crystal & space group & theory & bulk modulus [GPa] \\
\hline
CsRbNb$_{2}$N$_{4}$ & F$\bar{4}$3m & DFT-HSE06 & 107 \\